Calculated properties

Calculations on trigonal AlGa₅N₆ (space group P3m1) (-1% uniaxial strain along [11-20]) with GFN1-xTB (tight binding) yield a strain energy of 0.588 meV atom⁻¹ and a uniaxial tensile stress (negative in compression) of -1.468 GPa.
Calculations on rhombohedral GaInPSb (space group R3m) (-1.5% biaxial strain in the (0001) plane, other dimensions held) with PET-OMAD-S (machine-learned potential) yield a strain energy of 4.755 meV atom⁻¹ and an average in-plane stress (tensile positive) of -1.959 GPa.
With PET-OMAD-S+D3(BJ) (machine-learned potential), we obtain for tetragonal Pb₂ZrTiO₆ (PZT 50/50) (space group P4mm) (+1.5% uniaxial strain along [100]) a strain energy of 1.520 meV atom⁻¹ and a uniaxial tensile stress (negative in compression) of 2.555 GPa.
Calculations on ZB indium(III) phosphide (+2.4% uniaxial strain along [001], other dimensions held) with PET-OMat-S+D3(BJ) (machine-learned potential) yield a strain energy of 4.189 meV atom⁻¹ and a uniaxial tensile stress (negative in compression) of 2.136 GPa.
With MACE-MPA-0 (machine-learned potential), we obtain for tetragonal Pd₅PtFe₆ (space group P4/mmm) (-2.4% uniaxial strain along [100], other dimensions held) a strain energy of 8.351 meV atom⁻¹ and a uniaxial tensile stress (negative in compression) of -8.207 GPa.
With PET-MAD-S 1.6 (machine-learned potential), we obtain for trigonal ZrMo₂N₃ (space group P3̄m1) (-2% biaxial strain in the (0001) plane) a strain energy of 16.26 meV atom⁻¹ and an average in-plane stress (tensile positive) of -12.47 GPa.
Calculations on tetragonal In₂PAs (space group P4̄m2) (+3% uniaxial strain along [100], other dimensions held) with MACE-MPA-0 (machine-learned potential) yield a strain energy of 7.538 meV atom⁻¹ and a uniaxial tensile stress (negative in compression) of 2.792 GPa.
Calculations on orthorhombic NbTi₂HfSi₈ (space group Amm2) (+4.5% biaxial strain in the (001) plane, other dimensions held) with SevenNet-l3i5 (machine-learned potential) yield a strain energy of 65.22 meV atom⁻¹ and an average in-plane stress (tensile positive) of 13.71 GPa.
Calculations on orthorhombic SnSi₂Ge₃ (space group Imm2) (+1.2% biaxial strain in the (001) plane) with GFN1-xTB (tight binding) yield a strain energy of 2.172 meV atom⁻¹ and an average in-plane stress (tensile positive) of 1.175 GPa.
Calculations on Li5Cl4Br (space group Immm) (-1.2% biaxial strain in the (010) plane) with PBEsol yield a strain energy of 1.266 meV atom⁻¹ and an average in-plane stress (tensile positive) of -0.885 GPa.
Calculations on SnGe (space group Imm2) (+2% biaxial strain in the (010) plane) with PET-OMAD-S (machine-learned potential) yield a strain energy of 6.120 meV atom⁻¹ and an average in-plane stress (tensile positive) of 1.709 GPa.
With MACE-MPA-0 (machine-learned potential), we obtain for TaNb3Se8 (space group P2/m) (-1.5% uniaxial strain along [100]) a strain energy of 0.861 meV atom⁻¹ and a uniaxial tensile stress (negative in compression) of -0.861 GPa.
Calculations on rhombohedral ZrHfC₂ (space group R3̄m) (+3% biaxial strain in the (0001) plane, other dimensions held) with PET-MAD-S 1.6 (machine-learned potential) yield a strain energy of 36.09 meV atom⁻¹ and an average in-plane stress (tensile positive) of 14.29 GPa.
With Buckingham (force field), we obtain for brookite titania (space group Pbca) (-3% uniaxial strain along [001], other dimensions held) a strain energy of 10.42 meV atom⁻¹ and a uniaxial tensile stress (negative in compression) of -10.84 GPa.
With MACE-MPA-0 (machine-learned potential), we obtain for monoclinic Ta₂ZrCaO₈ (space group C2) (-0.5% biaxial strain in the (100) plane) a strain energy of 0.600 meV atom⁻¹ and an average in-plane stress (tensile positive) of -1.593 GPa.
Calculations on orthorhombic Ni₄PdPtFe₂ (space group Pmmm) (+2% biaxial strain in the (001) plane) with PET-OMat-S (machine-learned potential) yield a strain energy of 6.684 meV atom⁻¹ and an average in-plane stress (tensile positive) of 4.165 GPa.
Calculations on FeB-type NiY (space group Pnma) (+2.25% biaxial strain in the (100) plane, other dimensions held) with SevenNet-0 (machine-learned potential) yield a strain energy of 11.49 meV atom⁻¹ and an average in-plane stress (tensile positive) of 3.851 GPa.
With PBEsol, we obtain for tetragonal Ru₂MoNb (space group P4/mmm) (+1.5% biaxial strain in the (100) plane) (remark: doubtful) a strain energy of 9.555 meV atom⁻¹.
Calculations on hexagonal MoSeTe (space group P6̄m2) (+1.2% biaxial strain in the (0001) plane) with rev-vdW-DF2 yield a strain energy of 3.438 meV atom⁻¹ and an average in-plane stress (tensile positive) of 2.075 GPa.
With PET-OMat-S+D3(BJ) (machine-learned potential), we obtain for a 2D sheet of CdTeMoO₆ (+0.5% biaxial strain in its plane) a strain energy of 0.360 meV atom⁻¹ and a mean normal membrane stress (tension positive) of 0.732 N/m.
Calculations on cubic Cu₄NH (space group P4̄3m) (-1.2% biaxial strain in the (001) plane) with PET-OMat-S (machine-learned potential) yield a strain energy of 0.092 meV atom⁻¹ and an average in-plane stress (tensile positive) of -0.212 GPa.
Calculations on cubic BiRb₃ (-0.75% uniaxial strain along [111]) with r2SCAN yield a strain energy of 0.213 meV atom⁻¹ and a uniaxial tensile stress (negative in compression) of -0.202 GPa.
With PBE, we obtain for rhombohedral LaInO₃ (lanthanum indate) (space group R3̄c) (+1% uniaxial strain along [0001]) a strain energy of 0.676 meV atom⁻¹ and a uniaxial tensile stress (negative in compression) of 1.453 GPa.
Calculations on macedonite (lead titanium oxide) (+0.8% uniaxial strain along [110]) with AM05 (remark: doubtful: it relaxed to a cell whose proportions differ from the given one's by over 8%) yield a strain energy of 0.421 meV atom⁻¹ and a uniaxial tensile stress (negative in compression) of 1.173 GPa.
Calculations on cubic BAs (space group F-43m) (+1.12% shear strain between [001] and [110]) with PBEsol yield a strain energy of 0.795 meV atom⁻¹ and a shear stress τ of 1.665 GPa.
With r2SCAN, we obtain for tetragonal Rb₂FBr (space group P4/mbm) (+0.5% uniaxial strain along [100]) a strain energy of 0.063 meV atom⁻¹ and a uniaxial tensile stress (negative in compression) of 0.135 GPa.
With PET-MAD-S 1.6 (machine-learned potential), we obtain for monoclinic Sn₇Si (space group Cm) (+1.5% biaxial strain in the (001) plane) a strain energy of 3.679 meV atom⁻¹ and an average in-plane stress (tensile positive) of 1.141 GPa.
With PBE+D3(BJ), we obtain for HfSSe (space group P3m1) (+2% uniaxial strain along [11-20]) a strain energy of 3.063 meV atom⁻¹ and a uniaxial tensile stress (negative in compression) of 2.356 GPa.
Calculations on orthorhombic AlH₃ (aluminium hydride) (space group Pnnm) (+2% uniaxial strain along [100], other dimensions held) with RPBE yield a strain energy of 0.338 meV atom⁻¹ and a uniaxial tensile stress (negative in compression) of 1.755 GPa.
With PBE, we obtain for hexagonal MoWN₂ (space group P6₃/mmc) (+1.5% biaxial strain in the (0001) plane, other dimensions held) (remark: doubtful) a strain energy of 11.65 meV atom⁻¹.
Calculations on rhombohedral Eu₂SeTe (space group R3̄m) (-1.6% biaxial strain in the (0001) plane) with SevenNet-l3i5 (machine-learned potential) yield a strain energy of 2.785 meV atom⁻¹ and an average in-plane stress (tensile positive) of -0.878 GPa.
Calculations on InGaAl4Sb6 (space group P3m1) (+0.8% biaxial strain in the (0001) plane) with PET-OMat-S (machine-learned potential) yield a strain energy of 1.203 meV atom⁻¹ and an average in-plane stress (tensile positive) of 0.760 GPa.